DFT results

r2SCAN run on ordered Zr0.75Hf0.25Si (space group Pm, #6) finished: formation energy = -0.95 eV per atom
RPA@r²SCAN run on HfPtPdAu (space group I-4m2, #119) finished: formation energy = -0.84 eV per atom
r²SCAN0 run on Mg2AgInSe4 (space group I-42m, #121), 2 GPa finished: calculated smallest direct gap = 3.229 eV
HSE06 run on CaRu2Al3 (space group P4/mmm, #123) (remark: without LO-TO splitting) finished: highest zone-center phonon frequency = 410 cm⁻¹
PBEsol+D3(BJ) run on Rb2AuF5 (space group P4/mmm, #123), in the Rb2CuF5 lattice finished: density of states within about 0.2 eV of the Fermi level = 0.610 states/eV per atom
LDA run on Sr2Al3Ge (space group R-3m, #166) finished: density of states within about 0.2 eV of the Fermi level = 0.446 states/eV per atom
PBEsol run on Ba2SrAs2 (space group P-3m1, #164) finished: shear modulus (Hill average) = 13.44 GPa, Young's modulus (Hill average) = 35.66 GPa, elastic constant C11 = 54.81 GPa, elastic constant C12 = 31.13 GPa, elastic constant C13 = 22.77 GPa, elastic constant C33 = 47.40 GPa
PBEsol run on Sn2PbSi (space group I-42d, #122) finished: formation energy = 0.18 eV per atom